Ti(C6H6)2* splitting into Ti(C6H6)* and C6H6* on the (111) facet of C54-TiSi2, Si-terminated, with 3.9 N(CH3)2 per nm² preadsorbed, surface cell area 1.82 nm² / harmonic transition-state theory on RPBE//rev-vdW-DF2 (remark: the barrier may be too high, as the path starts above the reactants' lowest state; the layer rearranges into a higher form than its reference, and a lower one may exist; the search may have missed a lower arrangement of the layer; DFT didn't follow the whole path; may be too fast, as any rise to the separated fragments isn't counted) / common logarithm of the reaction probability per surface collision from the gas phase at 300 °C, layer blocking not included -40.7
*HCOOH → *HCOO + *H on CH2CHCHCH2*-precovered Ru(0001), 2.0 CH2CHCHCH2* nm⁻², surface cell area 1.02 nm² / harmonic transition-state theory on optB88-vdW//rev-vdW-DF2 (remark: the same calculation in rev-vdW-DF2 missed its lab check on clean surfaces' barriers; any barrier to entering the layer is left out) / common logarithm of the reaction probability per surface collision from the gas phase at 300 °C, layer blocking not included 0.0
the reaction CH3CH(CH3)OH* → CH3C(CH3)OH* + H* on Mo(110) precovered with 10.7 O per nm², 1.12 nm² cell / harmonic transition-state theory on r²SCAN+rVV10//rev-vdW-DF2 (remark: the same calculation in rev-vdW-DF2 missed its lab check on clean surfaces' barriers; the layer has a lower arrangement that the search missed; any barrier to entering the layer is left out; may be too fast, as any rise to the separated fragments isn't counted) / common logarithm of the reaction probability per surface collision from the gas phase at 300 °C, layer blocking not included -3.6
the reaction HCOOH* → HCOO* + H* on Ir(211) precovered with 9.1 CO per nm², 1.09 nm² cell / harmonic transition-state theory on optB88-vdW//rev-vdW-DF2 (remark: the same calculation in rev-vdW-DF2 missed its lab check on clean surfaces' barriers; any barrier to entering the layer is left out) / common logarithm of the reaction probability per surface collision from the gas phase at 300 °C, layer blocking not included -1.8
the reaction Rh(MeCp)(chd)* → Rh(MeCp)* + chd* on Rh(111) precovered with 7.6 CO per nm², 1.57 nm² cell, chd: 1,3-cyclohexadiene / harmonic transition-state theory on rev-vdW-DF2 (remark: this method missed its lab check on clean surfaces' barriers; the barrier may be too high, as the path starts above the reactants' lowest state; any barrier to entering the layer is left out; may be too fast, as any rise to the separated fragments isn't counted) / common logarithm of the reaction probability per surface collision from the gas phase at 300 °C, layer blocking not included 0.0
elementary step SiH2I2* → SiH2I* + I* on the Si termination of NiSi2(111) at 8.7 nm⁻² Cl precoverage, surface cell area 1.15 nm² / harmonic transition-state theory on r²SCAN+rVV10//rev-vdW-DF2 (remark: the same calculation in rev-vdW-DF2 missed its lab check on clean surfaces' barriers; the barrier may be too high, as the path starts above the reactants' lowest state; the surface itself rearranges; the layer rearranges into a higher form than its reference, and a lower one may exist) / common logarithm of the reaction probability per surface collision from the gas phase at 300 °C, layer blocking not included -25.8
reaction HCl* → Cl* + H* on Si-terminated tetragonal WSi2(112) precovered with 8.0 Cl per nm², surface cell area 1.24 nm² / harmonic transition-state theory on rev-vdW-DF2 (remark: this method missed its lab check on clean surfaces' barriers; the layer has a lower arrangement that the search missed; the surface itself rearranges; counts from the reactant's rearranged layer; may include a further rebuilding of the surface) / common logarithm of the reaction probability per surface collision from the gas phase at 300 °C, layer blocking not included -5.4
the reaction SiH3N(CH3)2* → SiH2N(CH3)2* + H* on Si-terminated CoSi2(111) precovered with 1.8 PF3 per nm², 1.12 nm² cell / harmonic transition-state theory on r²SCAN+rVV10//rev-vdW-DF2 (remark: the same calculation in rev-vdW-DF2 missed its lab check on clean surfaces' barriers; any barrier to entering the layer is left out; may be too fast, as any rise to the separated fragments isn't counted) / common logarithm of the reaction probability per surface collision from the gas phase at 300 °C, layer blocking not included -0.9
Al–CH3CH(CH2)CH3 bond scission in surface-bound Al(CH3CH(CH2)CH3)3, yielding Al(CH3CH(CH2)CH3)2* and CH3CH(CH2)CH3*, on Al/Ni-terminated NiAl(110) with a coadsorbed CH2CHCH2 layer of 1.8 per nm², surface cell area 1.64 nm² / harmonic transition-state theory on optB88-vdW//rev-vdW-DF2 (remark: the same calculation in rev-vdW-DF2 missed its lab check on clean surfaces' barriers; the barrier may be too high, as the path starts above the reactants' lowest state; the saddle has no imaginary mode on a rigid slab; the layer rearranges into a higher form than its reference, and a lower one may exist; any barrier to entering the layer is left out; may be too fast, as any rise to the separated fragments isn't counted) / common logarithm of the reaction probability per surface collision from the gas phase at 300 °C, layer blocking not included 0.0
the reaction Al(C2H5)3* → Al(C2H5)2* + C2H5* on Al-terminated RuAl(100) precovered with 1.9 chd per nm², 1.61 nm² cell, chd: 1,3-cyclohexadiene / harmonic transition-state theory on RPBE//rev-vdW-DF2 (remark: the barrier may be too high, as the path starts above the reactants' lowest state; may be too fast, as any rise to the separated fragments isn't counted) / common logarithm of the reaction probability per surface collision from the gas phase at 300 °C, layer blocking not included -14.5
decomposition of adsorbed SiH3Cl to adsorbed SiH2Cl and adsorbed H on silicon-terminated NbSi2(10-12) with 13.7 preadsorbed silicon atoms per square nanometer, surface cell area 1.53 nm² / harmonic transition-state theory on RPBE//rev-vdW-DF2 (remark: the layer has a lower arrangement that the search missed) / log10 of the reactive sticking coefficient at 300 °C -10.5
elementary step SiH2Cl2* → SiH2Cl* + Cl* on the Si termination of TaSi2(10-12) at 17.7 nm⁻² Ta precoverage, surface cell area 1.53 nm² / harmonic transition-state theory on RPBE//rev-vdW-DF2 (remark: the layer has a lower arrangement that the search missed; the surface itself rearranges; further bonds break past the saddle) / log10 of the reactive sticking coefficient at 300 °C 0.0
the reaction C2H2* → CHC* + H* on Ru/Si-terminated CsCl-type RuSi(110) precovered with 14.4 Si per nm², 0.97 nm² cell / harmonic transition-state theory on r²SCAN+rVV10//rev-vdW-DF2 (remark: the same calculation in rev-vdW-DF2 missed its lab check on clean surfaces' barriers; the barrier may be too high, as the path starts above the reactants' lowest state; the surface itself rearranges; the barrier may be too low, as DFT didn't follow the whole path) / log10 of the reactive sticking coefficient at 300 °C 0.0
MoOCl4* → MoCl4* + O* on I-precovered, Si-terminated tetragonal MoSi2(112) (5.6 I/nm²), surface cell area 1.24 nm² / harmonic transition-state theory on rev-vdW-DF2 (remark: this method missed its lab check on clean surfaces' barriers; the barrier may be too high, as the path starts above the reactants' lowest state; the surface itself rearranges; the layer rearranges into a higher form than its reference, and a lower one may exist; the search may have missed a lower arrangement of the layer; any barrier to entering the layer is left out; may be too fast, as any rise to the separated fragments isn't counted) / common logarithm of the reaction probability per surface collision from the gas phase at 300 °C, layer blocking not included -7.6
Co(CH2CHCH2)(CO)3* → Co(CO)3* + CH2CHCH2* step on a mixed Co/Si-terminated CoSi(100) slab carrying 2.6 co-adsorbed CH2CHCH2 per nm² beforehand, surface cell area 1.56 nm² / harmonic transition-state theory on optB88-vdW//rev-vdW-DF2 (remark: the same calculation in rev-vdW-DF2 missed its lab check on clean surfaces' barriers; any barrier to entering the layer is left out; may be too fast, as any rise to the separated fragments isn't counted) / common logarithm of the reaction probability per surface collision from the gas phase at 300 °C, layer blocking not included -3.1